Calculated properties

At the PBE0-D3(BJ) level, the gas-phase reaction Si(iPr)Cl3 → SiHCl3 + propene shows a magnitude of the transition state's imaginary frequency of 488 cm-1, a C-H distance in the transition state (breaking bond) of 1.842 Å, a Si-C distance in the transition state (breaking bond) of 2.123 Å and a Si-H distance in the transition state (forming bond) of 1.543 Å. According to PBE0-D3(BJ), the gas-phase reaction TaHF4 → TaF3 + HF has a magnitude of the transition state's imaginary frequency of 402 cm-1, a Ta-H distance in the transition state (breaking bond) of 2.024 Å, a Ta-F distance in the transition state (breaking bond) of 2.193 Å and a F-H distance in the transition state (forming bond) of 1.047 Å.